Calculated properties

metal-insulator-metal structure with Pt(111) electrodes and an amorphous Al2O3 dielectric, Pt atom (bonded to 1 Al at 2.45 Å and 9 Pt at 2.68 to 2.97 Å; in the electrode's outer plane) in a stack by PBEsol ΔSCF on r2SCAN geometries (remark: atoms' shifts narrowly missed their lab check; one small model of the interface) -> Pt 4f core-level shift relative to the mean binding energy inside the electrode 0.02 eV, initial-state Pt 4f binding-energy shift with respect to the average line position in the electrode interior -0.33 eV, Pt 4f ΔBE (screening contribution, vs. electrode-interior average) 0.35 eV
a-InGaZnO (In:Ga:Zn = 3:2:1), Ga atom (bonded to 4 O; 3.90 Å from the defect) at an O vacancy holding one H (charge -1; as H on metal; the missing O was bonded to 2 In and 2 Ga; nearest metals In at 2.0 Å, In at 2.3 Å, Ga at 2.3 Å, Ga at 2.3 Å and In at 2.9 Å) by r2SCAN meta-GGA (remark: such values missed their lab check; a learned potential made the glass; it may ionize in a larger cell; metals trap two of the electrons, and in HSE06 such forms are almost never as stable as charge +1; the sign means little, as η is near 1) -> ⁷¹Ga quadrupole coupling constant (C_Q) -16.2 MHz, asymmetry parameter of the nuclear quadrupole interaction 0.91
a-In-Zn-O (cation ratio In:Zn = 2:1), O vacancy holding one H (charge 0; with one electron trapped on metals) by LAK on r2SCAN geometries (remark: not checked against measurements; a learned potential made the glass; such forms are almost never the stable ones; most sites may ionize in a larger cell; some sites aren't minima in HSE06) -> standard deviation of the full EPR spectrum due to In, Ga and H hyperfine coupling, averaged over 4 sites 340.1 mT, second-moment width √M2 of the whole EPR spectrum from In, Ga and H hyperfine couplings (lowest of 4 sites) 249.0 mT, total In, Ga and H hyperfine broadening of the ESR signal (1σ), highest of 4 sites 474.9 mT, standard deviation (1σ) across 4 sites of the overall rms ESR linewidth from In, Ga and H hyperfine coupling 104.0 mT
the gas-phase ligand exchange Ru(CH3)Cp(CO)2 + Si2H6 → RuHCp(CO)2 + CH3SiH2SiH3 by ωB97X-D3(BJ) -> reaction entropy change ΔS at 298 K and a pressure of 1 bar 19.8 J/(mol K), vibrational zero-point term in ΔrH 1.1 kJ mol⁻¹
amorphous In-Ga-Zn oxide (In:Ga:Zn = 4:2:3), O atom (neighbours Zn at 1.89 Å (which has 4 O), Zn at 1.96 Å (4 O), In at 2.19 Å (6 O), In at 2.39 Å (6 O); 2.31 Å from the defect) with the most spin in its sphere at interstitial H (charge 0; as H on metal; nearest metals Zn at 1.8 Å, In at 2.0 Å, Zn at 3.1 Å, In at 3.1 Å and Zn at 3.1 Å) by LAK on r2SCAN geometries (remark: a learned potential made the glass; the structure isn't a minimum in HSE06; this form is never the stable one in HSE06) -> Ns↑ − Ns↓ in the atom's PAW sphere 0.005 electrons, p component of the local spin magnetization in the PAW sphere 0.217 electrons
amorphous SiO2 with 4.1 OH groups/nm², N atom (in C2H8NSi; bonded to 2 C and Si; accepting an H bond from O) of the adsorbed product of the step O-SiH(NMe2)2* → O-SiH2(NMe2)* + MeN=CH2 (earlier: SiH(NMe2)3 binds at O-H and loses NMe2 as HNMe2), adsorbed at an areal density of 0.69/nm² by HSE06 ΔSCF on r2SCAN+rVV10 geometries (remark: not checked against measurements; one small patch, and a learned potential made the glass; the surface is metastable, as it has a lower form; the product may have lower forms) -> N 1s BE shift relative to N coordinated to 2 C and one Si in tris(dimethylamino)silane (TDMAS) vapor 1.07 eV
amorphous Al2O3 with 7.2 OH groups/nm², surface O atom (bonded to 3 Al; 3.0 Å below the adsorbate-free surface's top heavy atom) beside reacted SiMe3Cl (split into C3H9Si (on O) and Cl (with no bond to the surface)), adsorbed at an areal density of 0.90/nm² by r2SCAN on r2SCAN+rVV10 geometries (remark: one small patch, and a learned potential made the glass; the surface is metastable, as it has a lower form; other products may be lower) -> initial-state Bader charge of O (no core hole) -1.66 e, final-state Bader charge of O, including the core-hole charge -0.93 e
gaseous GeH(SiH3), name: hydrido(silyl)germanium by ωB97X-D3(BJ) -> Ge partial atomic charge (Hirshfeld) 0.16 e, Hirshfeld charge q of the H atom bonded only to the central Ge -0.09 e, silyl Hirshfeld charge -0.08 e
Ni on free-standing pristine 1L h-BN under +4% biaxial strain (tensile) by r2SCAN+rVV10 (remark: this method missed its lab check) -> depth of the deepest binding site below the free-atom energy (positive if bound) 0.96 eV, relative energy of the permeation transition state (reference: isolated atom) 2.54 eV, lowest-energy-site energy with respect to bulk nickel 3.88 eV, energy of the penetration transition state referenced to bulk Ni 7.39 eV
SiH2Cl2 adsorbed on Ni-terminated δ-Ni2Si(100) (axes b < a < c) precovered with 2.9 CH2CHCH2 per nm², A = 1.05 nm² by optB88-vdW//rev-vdW-DF2 (remark: the same calculation in rev-vdW-DF2 missed its lab check on clean surfaces; the layer rearranges into a higher form than its reference, and a lower one may exist) -> binding energy to the surface (negative if bound) -1.20 eV
polar o-HfO2 with 6.25% of the cations replaced by Gd and 1.56% of the O sites left vacant as compensation, 0 GPa, Hf30Gd2O63 quasirandom supercell, single configuration, single domain, 1-axis on the long axis, 3-axis on the polarization vector as defined from cubic fluorite by r2SCAN meta-GGA (remark: not checked against measurements) -> C11 361 GPa, C22 391 GPa, C33 389 GPa, C23 127 GPa, C13 108 GPa, C12 141 GPa
hexagonal zirconium tin nitride (Zr5Sn3N) (P63/mcm), DFT-r2SCAN optimised crystal structure by HSE06 + Boltzmann transport with a constant relaxation time (remark: the same calculation in r2SCAN missed its lab check on Hall coefficients for a constant mean free path) -> low-field Hall coefficient R0 for H ∥ a at T = 295 K 0.536 ×10⁻¹⁰ m³/C, ordinary Hall resistivity per unit field ρH/B at 295 K for weak B along c (negative for electron-like conduction) 8.79 ×10⁻¹⁰ m³/C, direction-averaged initial slope dρ_H/dB of the ordinary Hall resistivity at 295 K (negative if electron-like) 3.29 ×10⁻¹⁰ m³/C
Si(111), with one H on each top Si atom, recoil ejection of SiH from the surface, kick 25° from the outward normal at a random open azimuth to the group SiH as a whole, which has 3 Si-Si bonds to the surface and whose Si lies 1.50 Å below the highest atom, 1.15 nm² cell at 0 K, one trajectory after a recoil of 10.03 eV by r2SCAN molecular dynamics -> largest force drawing SiH back toward the surface 4.68 eV/Å, SiH rise at max. force 1.10 Å, θ of ejected SiH (from the normal, on clearing the surface) 66 degrees, in-plane translational energy of SiH on leaving the surface 1.33 eV, rotational and vibrational kinetic energy of SiH on leaving the surface 0.13 eV, slab kinetic energy as SiH clears the surface 0.80 eV
SiCl2⁺ + O + 2e⁻ channel in electron ionization of gaseous SiOCl2 by ωB97M-V//ωB97X-D3(BJ) (remark: not checked against measurements) -> reaction threshold energy from thermochemistry at 0 K 14.97 eV
SiO2 on Si0.75Ge0.25(001) pseudomorphic to Si, Si dangling bond (backed by two Si and one Ge, a model of the Pb1 centre) near the interface, 1.0 Å into the Si0.75Ge0.25 from interface 1, total charge +1, reaction: Si-H → bare Si + H in a nearby bond by r2SCAN + transition-state theory with a kT/h prefactor (remark: one path at one site in one model; the same calculation in HSE06 missed its lab check) -> common logarithm of the zero-point-corrected back-reaction rate in s⁻¹ at 125 °C 6.5, common logarithm of the zero-point-corrected back-reaction rate in s⁻¹ at 400 °C 9.3
Ga2O3 (amorphous), H atom (neighbours Ga at 1.58 Å (which has 3 O), Ga at 1.73 Å (5 O); nearest O at 2.46 and 2.48 Å) at an O vacancy holding one H (charge 0; as H on metal; the missing O was bonded to 3 Ga; nearest metals Ga at 2.2 Å, Ga at 2.4 Å, Ga at 2.6 Å, Ga at 3.1 Å and Ga at 3.3 Å) by HSE06 on r2SCAN geometries (remark: a learned potential made the glass; this form is never the stable one in HSE06) -> Ns↑ − Ns↓ in the atom's PAW sphere 0.002 electrons